Simulation summary

crystal & symmetry & system & method & remark & result \\
\hline
Cd$_{3}$MgSe$_{2}$S$_{2}$ & #160 & SL with (m, n) = (4, 4) & BLYP & doubtful: it includes the strain energy of another functional's geometry & ΔH$_{f}$ -0.9 eV per atom \\
SmOBr & #129 & - & HSE06+D3(BJ) & - & magnetic moment 1.7 μ_B/atom \\
CaYPd$_{4}$Si$_{2}$P$_{2}$ & #31 & SL with (m, n) = (2, 2) & DFT (PBEsol) & - & calculated bandgap energy 0.0 eV \\
MgCdGe$_{2}$P$_{4}$ & #160 & SL with (m, n) = (1, 1) & PET-MAD-S 1.6 (machine-learned potential) & - & bulk modulus B$_{0}$ 60 GPa \\
Ta$_{2}$Ti$_{2}$WRu$_{3}$ & #99 & SL with (m, n) = (2, 2) & OFR2 & - & atomic volume 15 Å³ per atom \\
HfTiZnN & #13 & SL with (m, n) = (2, 2) & r2SCAN meta-GGA & - & electronic density of states near the Fermi level (within about 0.4 eV) 0.443 states/eV per atom \\
NiSnN$_{2}$ & #122 & - & DFT (PBEsol) & - & electronic density of states near the Fermi level (within about 0.4 eV) 0.656 states/eV per atom \\
Au3Sn & Imm2 & - & rev-vdW-DF2 & doubtful: it includes the strain energy of another functional's geometry & ΔH$_{f}$ 0.0 eV per atom \\
CsCl-type PtAl & - & - & DFT (PBEsol) & - & electronic density of states near the Fermi level (within about 0.4 eV) 0.345 states/eV per atom \\
Au2Ga & I4/mmm & - & DFT (PBEsol) & - & single-crystal elastic constant C33 173.8 GPa; single-crystal elastic constant C44 11.85 GPa; ω$_{max}$(Γ) of the simulation cell 132.4 1/cm; Poisson's ratio ν$_{H}$ in the Hill approximation 0.468; longitudinal wave speed c$_{L}$ in a polycrystal 3.016 km/s; transverse elastic wave velocity in the polycrystal 0.738 km/s \\
V$_{6}$PdPt & #200 & SL with (m, n) = (1, 1) & rev-vdW-DF2 & - & electronic density of states near the Fermi level (within about 0.4 eV) 1.299 states/eV per atom \\
LaAgPb & #186 & - & DFT (PBEsol) & - & theoretical density 9.495 g/cc; mean distance to the closest neighbouring atom 2.988 Å; length of lattice vector a 4.864 Å; lattice parameter c 7.750 Å; average distance from La to its 14 nearest neighbors 3.488 Å \\